DFT results

MgCu5Zn2 [Immm]
functional: r2SCAN
avg. Bader charge (Mg): 1.55 e
avg. Bader charge (Cu): -0.25 e
avg. Bader charge (Zn): -0.14 e

C14H18ClN3O4 [P-1]
functional: r2SCAN+rVV10
avg. Bader charge (C): 0.25 e
avg. Bader charge (H): 0.29 e
avg. Bader charge (O): -1.24 e
avg. Bader charge (N): -1.00 e
avg. Bader charge (Cl): -0.75 e